Calculated properties

We ran DD-RSH-CAM on an interstitial Cl atom in YAG (yttrium aluminium garnet) (Ia-3d) (remark: a lower state may be missing; the host's gap may be too wide; the guest may have taken a host atom's site; this method missed its lab check) and found that its (2+/3+) CTL above the VBM is 2.14 eV, its (+/2+) CTL above the VBM is 2.50 eV, its (0/+) CTL above the VBM is 3.78 eV and its (0/+) CTL below the CBM is 4.30 eV.

When Ge segregated at the Σ9 (221)[1-10] symmetric tilt grain boundary in fcc Rh (on the Rh site under the strongest compression, 1 solute/0.87 nm²) is calculated with r2SCAN (remark: this method missed its lab check), the impurity segregation energy with respect to the substitutional position in bulk Rh (negative = attractive) is 0.01 eV.

When an O atom (bonded to 2 In, 1 Ga and 1 Zn at 1.95 to 2.24 Å) in a-InGaZnO (In:Ga:Zn = 1:2:1) (defect-free, melt-quenched sample 7) is calculated with HSE06 on r²SCAN geometries (remark: such values missed their lab check; a learned potential made the glass), the ¹⁷O C_Q is -1.01 MHz.

We ran RPBE on rescaled r²SCAN geometries on I bound to the Pt vacancy in platinum dialuminide (PtAl2) (Fm-3m) (relative to the defect-free crystal, I adjacent to 8 Al, HI as I source and H2 as by-product, pure Pt as reservoir for the removed Pt) (remark: not checked against measurements) and found that its E_sol (no ZPE) is 3.53 eV and its solution energy including r2SCAN zero-point energy is 3.55 eV.

We ran LAK on r²SCAN geometries on an O atom (bonded to 4 Zn; 3.78 Å from the defect) at interstitial H (charge +1; as a hydroxyl; nearest metals Zn at 2.3 Å, Zn at 2.4 Å, In at 2.5 Å, In at 2.7 Å and Zn at 2.9 Å) in amorphous In-Zn oxide (In:Zn = 1:5) (remark: such values missed their lab check; a learned potential made the glass) and found that its ¹⁷O C_Q is 1.91 MHz.

We ran r2SCAN on a pair made of N on the O site and Mg on the Al site in α-aluminum(III) oxide (charge +2, atom: N with 2 O at 1.49 to 1.50 Å, 2 Al at 2.09 to 2.20 Å and 1 Mg at 2.13 Å, part of the defect) and found that its QTAIM atomic charge of N in the ground state is -0.43 e.

We ran r²SCAN molecular dynamics on one impact of a neutral 25 eV Ne atom on MoS2 monolayer (incident along the normal, aimed at a point 0.1 Å from the highest Mo atom, on a line that passes 1.77 Å from S at the top and 1.80 Å from S at the top, slab at 0 K, at the moment of the greatest force on the projectile) (remark: one trajectory, not a mean) and found that its force acting on the projectile is 44.3 eV/Å, its projectile–nearest Mo distance is 1.46 Å, its signed depth of the projectile from the uppermost host atom (positive downward) is 0.17 Å and its instantaneous projectile kinetic energy is 0.08 eV.

We ran HSE06 on r²SCAN geometries on an O atom (bonded to 2 In, 1 Ga and 1 Zn at 1.92 to 2.21 Å) in a-InGaZnO (In:Ga:Zn = 3:1:1) (defect-free, melt-quenched sample 6) (remark: such values missed their lab check; a learned potential made the glass) and found that its ¹⁷O C_Q is 1.91 MHz.

We ran LDA on r²SCAN+rVV10 geometries on a vacuum-separated HfO2 (001) slab containing 6 cation planes and constructed from the non-centrosymmetric orthorhombic structure (space group Pca2_1) (polar axis c, 1×2 cell, with 2 × (OH⁻ added on the positive face and H⁺ added on the negative face), doped with 1 N for O and 1 F for O per 52 Å² cell, dopants in the outermost cation layer at the polarization's positive face) (remark: not checked against measurements; includes a lasting rearrangement of the host; sensitive to the arrangement of H) and found that its ΔE_vac(doped) − ΔE_vac(undoped) with ΔE_vac taken as positive minus negative polar face is -0.56 eV.

When thermal ALD of NiSi2 on Si-terminated NiSi2(111) using Ni(CH2CHCH2)Cp, SiCl4 and H2 dosed in that order (doses: 10 Pa for 2 s then 100 Pa for 10 s then 100 Pa for 10 s, with 5 s purges) is calculated with a mean-field microkinetic model on rev-vdW-DF2 (worse than guessing on published processes) (remark: this model missed its lab check; growth from the precursor alone may be false; the model has no sink for the precursor's carbon, so any that stays limits growth; saturation is unsure, as dense layers rebuild the surface; no growth of NiSi2, with solid C favoured; that may be false, as this functional puts deposition too far uphill), the net Ni atom uptake per ALD cycle at 200 °C is 0.026 atoms/nm² and the net Si atom uptake per ALD cycle at 200 °C is 0.013 atoms/nm².

We ran r2SCAN on Be on In's site next to a vacancy of P in zinc-blende InP (F-43m) (charge 0) (remark: the vacancy's electrons may be shared out unevenly) and found that its mean Bader charge per atom for 3 P atoms lying 2.8 Å from the defect center is -1.15 e, its mean Bader charge per atom for 2 In atoms lying 3.1 Å from the defect center is 0.57 e, its Bader effective charge of an individual In atom at a distance of 3.6 Å from the defect center is 0.73 e, its mean Bader charge per atom for 2 In atoms lying 4.1 Å from the defect center is 0.82 e, its mean Bader charge per atom for 2 P atoms lying 4.2 Å from the defect center is -0.81 e and its mean Bader charge per atom for 4 P atoms lying 4.4 Å from the defect center is -0.81 e.

When N on the O site in hexagonal lanthanum sesquioxide (spin magnetic moments of 2 and 1 μB in charge states +3 and +2, respectively) is calculated with HISS (remark: one charge is never the lowest (negative U); such barriers missed their lab check, and real ones can be far lower), the electron capture barrier from Marcus theory (initial charge state +3) is 1.02 eV.

We ran rev-vdW-DF2 on the reaction N(CH3)2* → CH3NCH2* + H* on Al-terminated Al3Ta(110) precovered with 17.2 Al per nm² (1.4 nm² cell) (remark: the barrier may be too high, as the path starts above the reactants' lowest state; the saddle has no imaginary mode on a rigid slab) and found that its breaking C-H bond distance at the TS is 2.35 Å, its net adsorbate charge at the transition state from Bader analysis is -0.90 e and its zero-point energy correction to the forward activation energy is -0.17 eV.

We ran PBEsol on the band of the Si-O stretch of OH bonded to Si (mixed with the bend of OH bonded to Si; motion of the slab's own bonds; 6 modes per cell) at the reacting site before the step O-SiMe3* + Si2Cl6 → O-Si(SiCl3)Cl2* + SiMe3Cl (earlier: SiMe3(NMe2) binds at O-H and loses NMe2 as HNMe2; SiCl3 = trichlorosilyl) on Q³ α-cristobalite SiO2(101) surface (4.9 SiOH nm⁻²) (1.6 nm² surface cell) (remark: such values missed their lab check in r2SCAN+rVV10) and found that its ω_harm (intensity-weighted mean) is 901 cm-1.

We ran B3LYP-D4/C-PCM with no outer waters on the aqueous [RuO(SO4)(H2O)4] complex (octahedral, triplet, ligand bound by 1 sulfuryl O; ligand, in any protonation state: sulfate) and found that its ruthenium–sulfuryl O bond length is 2.038 Å, its bond length R(Ru–O_oxo) is 1.745 Å, its d_min(Ru–OH2) is 2.078 Å and its maximum Ru–O distance to coordinated water is 2.203 Å.

We ran r²SCAN+rVV10//rev-vdW-DF2 on the surface reaction NH(ads) → H(ads) + N(ads) on Al/Ru-terminated RuAl(110) (remark: the same calculation in rev-vdW-DF2 missed its lab check; the slab's lower magnetic state isn't used) and found that its barrier height from the adsorbed reactant to the transition state is 1.31 eV.

When C at a vacancy trap site in metallic silver (Ag) (Fm-3m) (C at a site neighboring 6 Ag) is calculated with r2SCAN, the C vibrational energy ħω (lowest of three modes, frozen host lattice) is 52 meV, the second-lowest of the three local vibrational mode energies of C (host atoms fixed) is 52 meV and the ħω_max of the three C modes (fixed host) is 53 meV.

When the product complex of the gas-phase ligand exchange Ti(N(CH3)2)2Cl2 + AlCl3 → Ti(N(CH3)2)Cl3 + Al(N(CH3)2)Cl2 (spin singlet) is calculated with PBE0-D3(BJ)//ωB97X-D3(BJ) (remark: not checked against measurements), the enthalpy relative to the separated reactants at 298 K is -152.3 kJ mol⁻¹.

When the reaction 1/2 H2(g) → H(surface) on initially bare ZrN(100), after adsorbing 4.8 H per nm² (0.84 nm² cell) is calculated with rev-vdW-DF2//r²SCAN+rVV10 (remark: not checked against measurements; a rebuilt layer, which a real surface needn't reach), the mean ΔE_rxn from zero up to this coverage is 0.01 eV and the mean energy change of the reaction on going from 2.4 nm⁻² to this coverage is 0.05 eV.

We ran rev-vdW-DF2 on CH3O* on Ru(0001) at an acac precoverage of 2.5 nm⁻² (1.59 nm² cell, acac: acetylacetonate) and found that its nearest-neighbour O_ads–Ru_surf distance is 2.16 Å, its r(C–H) within the adsorbate is 1.10 Å and its r(C–O) within the adsorbate is 1.42 Å.

When missing O atom with 2 H atoms added, near the boundary of amorphous SiO2 on amorphous InGaZnO4 (z = 6.3 Å into amorphous InGaZnO4, with z = 0 at interface 2) is calculated with HSE06 (remark: one site in one model; shallow levels aren't counted; the passivant doesn't stay bonded at the defect; includes a wider rearrangement of the stack; its depth differs with its charge), the thermodynamically stable charge state for all Fermi levels in the gap of amorphous InGaZnO4 is 4 e.

We ran HISS on O vacancy close to the Si(001)/Al2O3 interface (depth 2.3 Å in a-Al2O3 from interface 2, the lower face of Si(001), with 3 Al nearest neighbours) (remark: one site in one model; one charge is only metastable; includes a wider rearrangement of the stack; the same calculation in HSE06 missed its lab check) and found that its energy of the +1/0 charge transition level above the valence-band maximum of silicon is 1.62 eV.

We ran RPBE//rev-vdW-DF2 on the reaction Ir(MeCp)(cod)* → Ir(cod)* + (MeCp)* on Ir(111) precovered with 5.6 NH per nm² (1.61 nm² cell, cod: 1,5-cyclooctadiene) (remark: the layer has a lower arrangement that the search missed; the search may have missed a lower arrangement of the layer; DFT didn't follow the whole path) and found that its Ea,app (from the gas-phase reactant) is 3.04 eV.

We ran r2SCAN on a monolayer of In2SSe2 adopting the α-In2Se3 structure, layer sequence Se–In–S–In–Se from top to bottom (in a form that is polar, but stacked as AbBaC, on the polar form's lattice) (remark: not checked against measurements) and found that its relative energy (polar phase set to zero) is 7.40 meV per 5-atom cell.

When a shorted capacitor of polar (Pca21) Hf0.5Zr0.5O2 (111) between Pt(111) electrodes (6 cation planes thick, ordered alloy, fcc Pt strained to fit the film, abrupt single-domain model, polarization counted from cubic fluorite, with Nb in place of all the outermost cations and 1/2 O added for each outermost cation at its top interface, polarized toward the top interface) is calculated with LDA on r²SCAN+rVV10 geometries (remark: not checked against measurements; an electrode reconstructed; rough, as the potential in the film isn't linear; the film became distorted at an interface), the out-of-plane E-field in the film (negative if depolarizing) is -3.2 MV/cm.

We ran LC-ωPBE-D3(BJ)/SMD//B3LYP-D4 on the aqueous cleavage of the Sn-O bond of Sn(CH3)(OH)2-OSn(OH)2CH3 (a cluster model of a tin-oxo resist) by HF2⁻ with NH4⁺ (3 further explicit waters, etchant at 1 mol/L, its parts already together, a path on which the metal first binds the new group) (remark: this method missed its lab check; includes the metal's uptake of water; the metal may hold too few waters; forms with a further bridge, which can be much lower, were left out) and found that its free energy of the pre-reaction complex with respect to the isolated reactants at 25 °C is -21.2 kJ mol⁻¹, its first transition-state free energy referenced to the reactants at infinite separation (tin–fluorine bond formation, 25 °C) is -0.5 kJ mol⁻¹, its ΔG of TS2 vs. separated reactants (Sn–F formation, 25 °C) is -16.7 kJ mol⁻¹, its Gibbs energy of the 2nd intermediate with respect to the infinitely separated reactants at 25 °C (bond retained, new group other than water coordinated to the metal) is -56.2 kJ mol⁻¹ and its free energy at 25 °C of the third activated complex (2 hydrogen transfers) with the separated reactants taken as zero is -32.0 kJ mol⁻¹.

We ran r2SCAN on a pair made of a native N interstitial and B on the Ga site in wurtzite gallium mononitride (defect charge of +3) (remark: such values missed their lab check) and found that its initial-state shift in N 1s core-electron binding energy (ΔCEBE) from its perfect-crystal value, for a single atom 0.7 Å from the defect center is 6.11 eV, its nitrogen 1s initial-state chemical shift in binding energy, referenced to the perfect lattice and averaged over the 2 atoms in the lower-valued of 2 distinct sets lying 1.8 Å from the centre of the defect is 1.67 eV, its average initial-state N 1s core-level shift (CLS, binding-energy scale) from pristine bulk for 2 atoms in the shell 1.8 Å from the defect center, higher in value of the shell's 2 environments is 3.30 eV and its initial-state shift in N 1s core-electron binding energy (ΔCEBE) from its perfect-crystal value, for a single atom 3.3 Å from the defect center is 1.24 eV.

We ran HSE06 on a Si vacancy near the SiO2/4H-SiC(1-100) interface (2.1 Å past interface 2 into 4H-SiC, position bonded to 4 carbon atoms) (remark: one site in one model; this method missed its lab check) and found that its isotropic part of the C-13 hyperfine tensor on the atom with the most spin, charge state -3 is 142.1 MHz.

We ran r²SCAN+rVV10 on an adsorbed Sb4 cluster on the basal plane of monolayer 1T-SnS2 (lowest-energy flat-lying configuration) (remark: the flat form isn't level) and found that its minimum intra-cluster Sb-Sb bond length is 2.77 Å, its shortest bond length to surface S is 3.59 Å, its net atomic charge summed over the cluster, Bader method is 0.24 e, its total Hirshfeld spin moment of the cluster is 0.2 Bohr magnetons and its cluster adhesion energy referenced to the unrelaxed gas-phase cluster in its supported shape (positive means bound) is 0.64 eV.

When SiH2I adsorbed on Ni/Si-terminated NiSi(111) precovered with 8.6 CO per nm² (1.16 nm² cell) is calculated with rev-vdW-DF2 (remark: the surface itself rearranges; the layer rearranges into a higher form than its reference, and a lower one may exist), the net atoms-in-molecules (AIM) charge of the adsorbate is 0.11 e, the ΔΦ (after minus before adsorption) is -0.03 eV and the highest-frequency harmonic mode of the adsorbate is 2170 cm-1.

We ran r2SCAN on an O atom (bonded to 2 In and 1 Zn; 2.88 Å from the defect) at an O vacancy holding one H (charge +1; as H on metal; the missing O was bonded to 2 In and 1 Ga; nearest metals Ga at 1.7 Å, In at 2.2 Å, In at 2.3 Å, Ga at 3.0 Å and Zn at 3.1 Å) in amorphous InGaZnO4 of low density (4.75 g/cm³) (remark: such values missed their lab check; a learned potential made the glass) and found that its ¹⁷O C_Q is 5.22 MHz and its η (EFG) is 0.25.

When the aqueous cleavage of the Ti-N bond of Ti(OH)3-NHTi(OH)3 (a cluster model of the oxidised surface of a nitride of Ti) by water (3 further explicit waters, in pure water, hydrolysis) is calculated with ωB97M-V/SMD//B3LYP-D4 (remark: this method missed its lab check; includes the metal's uptake of water; the metal may hold too few waters; forms with a further bridge, which can be much lower, were left out), the ΔE_elec of the reactant complex vs. separated reactants is -92.7 kJ mol⁻¹, the TS electronic energy relative to free reactants (Ti-N bond breaking) is -58.5 kJ mol⁻¹ and the E_elec(PC) rel. to isolated reactants is -143.8 kJ mol⁻¹.